LDA predicts that polar orthorhombic (Pca21) ZrO2 with Mg on 3.12% of the cation sites and W on 3.12% of the cation sites (stress-free, one quasi-random Zr30MgWO64 cell, single domain, axis 1 the long one and 3 along the polarization as counted from fluorite) (remark: not checked against measurements) has an elastic constant C11 of 384 GPa, an elastic constant C22 of 383 GPa, an elastic constant C33 of 365 GPa, an elastic constant C23 of 128 GPa, an elastic constant C13 of 121 GPa and an elastic constant C12 of 157 GPa.

LDA predicts that wurtzite GaN alloyed with Sc at 8.33% of the cation sites ((0001) film at 0% biaxial strain, one quasi-random Ga44Sc4N48 cell, single domain) (remark: not checked against measurements) has an elastic constant C11 of 340 GPa, an elastic constant C12 of 141 GPa, an elastic constant C13 of 112 GPa, an elastic constant C33 of 357 GPa and an elastic constant C44 of 89 GPa.

r²SCAN predicts that wurtzite AlN in which Mg replaces 2.08% of the cations and O replaces 2.08% of the anions (stress-free, one quasi-random Al47MgN47O cell, single domain) (remark: not checked against measurements) has an elastic constant C11 of 400 GPa, an elastic constant C12 of 137 GPa, an elastic constant C13 of 105 GPa, an elastic constant C33 of 374 GPa and an elastic constant C44 of 121 GPa.

r²SCAN predicts that wurtzite ZnO alloyed with Be at 4.17% of the cation sites (stress-free, one quasi-random Zn46Be2O48 cell, single domain) (remark: not checked against measurements) has an elastic constant C11 of 214 GPa, an elastic constant C12 of 128 GPa, an elastic constant C13 of 113 GPa, an elastic constant C33 of 228 GPa and an elastic constant C44 of 40 GPa.

LDA gives wurtzite Al0.67Sc0.33N alloyed with Y at 16.7% of the cation sites ((0001) film at +1% biaxial strain, one quasi-random Al24Sc16Y8N48 cell, single domain) (remark: not checked against measurements) an elastic constant C11 of 255 GPa, an elastic constant C12 of 159 GPa, an elastic constant C13 of 133 GPa, an elastic constant C33 of 141 GPa and an elastic constant C44 of 107 GPa.

LDA predicts that wurtzite GaN alloyed with Dy at 16.7% of the cation sites (stress-free, one quasi-random Ga40Dy8N48 cell, single domain) (remark: not checked against measurements) has an elastic constant C11 of 291 GPa, an elastic constant C12 of 136 GPa, an elastic constant C13 of 118 GPa, an elastic constant C33 of 289 GPa and an elastic constant C44 of 75 GPa.

HSE gives In-doped wurtzite AlN with In on 8.33% of cation sites, filling adjacent (0001) planes one after another (stress-free, Al44In4N48 cell, single domain) (remark: not checked against measurements) an elastic constant C11 of 383 GPa, an elastic constant C12 of 136 GPa, an elastic constant C13 of 109 GPa, an elastic constant C33 of 372 GPa and an elastic constant C44 of 112 GPa.

GGA-PBEsol gives polar orthorhombic Hf0.5Zr0.5O2 (space group Pca2_1) with 12.5% of the cations replaced by Al and 12.5% by Nb (stress-free, one quasi-random Hf12Zr12Al4Nb4O64 cell, single domain, axis 1 the long one and 3 along the polarization as counted from fluorite) (remark: not checked against measurements) an elastic constant C11 of 226 GPa, an elastic constant C22 of 344 GPa, an elastic constant C33 of 331 GPa, an elastic constant C23 of 107 GPa, an elastic constant C13 of 45 GPa and an elastic constant C12 of 83 GPa.

r²SCAN gives Pca2₁ Hf0.5Zr0.5O2 with 6.25% Er on cation sites, compensated by vacancies on 1.56% of O sites ((001) film at 0% biaxial strain, one quasi-random Hf15Zr15Er2O63 cell, single domain, axis 1 the long one and 3 along the polarization as counted from fluorite) (remark: not checked against measurements) an elastic constant C11 of 356 GPa, an elastic constant C22 of 386 GPa, an elastic constant C33 of 384 GPa, an elastic constant C23 of 127 GPa, an elastic constant C13 of 109 GPa and an elastic constant C12 of 141 GPa.

r²SCAN+rVV10 predicts that wurtzite ZnO with Be on 25% of the cation sites ((0001) film at 0% biaxial strain, one quasi-random Zn36Be12O48 cell, single domain) (remark: not checked against measurements) has an elastic constant C11 of 245 GPa, an elastic constant C12 of 134 GPa, an elastic constant C13 of 116 GPa, an elastic constant C33 of 252 GPa and an elastic constant C44 of 51 GPa.

LDA predicts that wurtzite AlN with Sc on 25% of the cation sites ((0001) film at 0% biaxial strain, one quasi-random Al36Sc12N48 cell, single domain) (remark: not checked against measurements) has an elastic constant C11 of 328 GPa, an elastic constant C12 of 156 GPa, an elastic constant C13 of 136 GPa, an elastic constant C33 of 230 GPa and an elastic constant C44 of 104 GPa.

r²SCAN gives wz-GaN:Zn,Zr with 8.33% Zn and 8.33% Zr as percentages of all cation sites ((0001) film at -2% biaxial strain, one quasi-random Ga40Zn4Zr4N48 cell, single domain) (remark: not checked against measurements) an elastic constant C11 of 351 GPa, an elastic constant C12 of 160 GPa, an elastic constant C13 of 114 GPa, an elastic constant C33 of 371 GPa and an elastic constant C44 of 78 GPa.

GGA-PBEsol gives hexagonal wurtzite Al0.75Sc0.25N having Zn on 18.8% of its cation sites and compensating vacancies on 6.25% of its N sites (stress-free, one quasi-random Al27Sc12Zn9N45 cell, single domain) (remark: not checked against measurements) an elastic constant C11 of 245 GPa, an elastic constant C12 of 125 GPa, an elastic constant C13 of 107 GPa, an elastic constant C33 of 167 GPa and an elastic constant C44 of 74 GPa.

r²SCAN+rVV10 gives Pca2₁ HfO2 with 3.12% Mg on cation sites, compensated by vacancies on 1.56% of O sites ((111) film at 0% biaxial strain, one quasi-random Hf31MgO63 cell, single domain, axis 1 the long one and 3 along the polarization as counted from fluorite) (remark: not checked against measurements) an elastic constant C11 of 390 GPa, an elastic constant C22 of 404 GPa, an elastic constant C33 of 402 GPa, an elastic constant C23 of 131 GPa, an elastic constant C13 of 115 GPa and an elastic constant C12 of 148 GPa.

GGA-PBEsol predicts that polar orthorhombic (Pca21) HfO2 with Sn on 6.25% of the cation sites and uncompensated vacancies on 3.12% of the O sites (stress-free, one quasi-random Hf30Sn2O62 cell, single domain, axis 1 the long one and 3 along the polarization as counted from fluorite) (remark: not checked against measurements) has an elastic constant C11 of 342 GPa, an elastic constant C22 of 347 GPa, an elastic constant C33 of 349 GPa, an elastic constant C23 of 115 GPa, an elastic constant C13 of 99 GPa and an elastic constant C12 of 122 GPa.

GGA-PBEsol predicts that wz-GaN:Zn,Ge with 16.7% Zn and 16.7% Ge as percentages of all cation sites (stress-free, one quasi-random Ga32Zn8Ge8N48 cell, single domain) (remark: not checked against measurements) has an elastic constant C11 of 324 GPa, an elastic constant C12 of 124 GPa, an elastic constant C13 of 92 GPa, an elastic constant C33 of 361 GPa and an elastic constant C44 of 85 GPa.

LDA predicts that wurtzite GaN with Ca on 16.7% of the cation sites and Hf on 16.7% of the cation sites ((0001) film at -2% biaxial strain, one quasi-random Ga32Ca8Hf8N48 cell, single domain) (remark: not checked against measurements) has an elastic constant C11 of 259 GPa, an elastic constant C12 of 138 GPa, an elastic constant C13 of 125 GPa, an elastic constant C33 of 267 GPa and an elastic constant C44 of 54 GPa.

HSE gives wurtzite AlN alloyed with Lu at 25% of the cation sites (stress-free, one quasi-random Al36Lu12N48 cell, single domain) (remark: not checked against measurements) an elastic constant C11 of 306 GPa, an elastic constant C12 of 138 GPa, an elastic constant C13 of 123 GPa, an elastic constant C33 of 258 GPa and an elastic constant C44 of 97 GPa.

LDA predicts that polar orthorhombic (Pca21) Hf0.5Zr0.5O2 with Sr on 3.12% of the cation sites and compensating vacancies on 1.56% of the O sites ((001) film at +3% biaxial strain, one quasi-random Zr16Hf15SrO63 cell, single domain, axis 1 the long one and 3 along the polarization as counted from fluorite) (remark: not checked against measurements) has an elastic constant C11 of 229 GPa, an elastic constant C22 of 340 GPa, an elastic constant C33 of 321 GPa, an elastic constant C23 of 102 GPa, an elastic constant C13 of 73 GPa and an elastic constant C12 of 60 GPa.

r²SCAN gives wz-Al0.75Sc0.25N:Zn,Si with 8.33% Zn and 8.33% Si as percentages of all cation sites (stress-free, one quasi-random Al28Sc12Si4Zn4N48 cell, single domain) (remark: not checked against measurements) an elastic constant C11 of 321 GPa, an elastic constant C12 of 144 GPa, an elastic constant C13 of 124 GPa, an elastic constant C33 of 257 GPa and an elastic constant C44 of 99 GPa.

r²SCAN gives wurtzite Al0.67Sc0.33N alloyed with La at 4.17% of the cation sites (stress-free, one quasi-random Al30Sc16La2N48 cell, single domain) (remark: not checked against measurements) an elastic constant C11 of 285 GPa, an elastic constant C12 of 141 GPa, an elastic constant C13 of 124 GPa, an elastic constant C33 of 209 GPa and an elastic constant C44 of 92 GPa.

GGA-PBEsol gives Pca2₁ Hf0.5Zr0.5O2 with 6.25% Sr on cation sites, compensated by vacancies on 3.12% of O sites ((111) film at -2% biaxial strain, one quasi-random Hf15Zr15Sr2O62 cell, single domain, axis 1 the long one and 3 along the polarization as counted from fluorite) (remark: not checked against measurements) an elastic constant C11 of 364 GPa, an elastic constant C22 of 360 GPa, an elastic constant C33 of 360 GPa, an elastic constant C23 of 128 GPa, an elastic constant C13 of 132 GPa and an elastic constant C12 of 157 GPa.

LDA predicts that Pca2₁ ZrO2 with 6.25% Tb on cation sites, compensated by vacancies on 1.56% of O sites (stress-free, one quasi-random Zr30Tb2O63 cell, single domain, axis 1 the long one and 3 along the polarization as counted from fluorite) (remark: not checked against measurements) has an elastic constant C11 of 369 GPa, an elastic constant C22 of 388 GPa, an elastic constant C33 of 386 GPa, an elastic constant C23 of 141 GPa, an elastic constant C13 of 134 GPa and an elastic constant C12 of 165 GPa.

r²SCAN+rVV10 predicts that Pca2₁ ZrO2 with 12.5% Bi on cation sites, compensated by vacancies on 3.12% of O sites (stress-free, one quasi-random Zr28Bi4O62 cell, single domain, axis 1 the long one and 3 along the polarization as counted from fluorite) (remark: not checked against measurements) has an elastic constant C11 of 281 GPa, an elastic constant C22 of 312 GPa, an elastic constant C33 of 314 GPa, an elastic constant C23 of 108 GPa, an elastic constant C13 of 89 GPa and an elastic constant C12 of 114 GPa.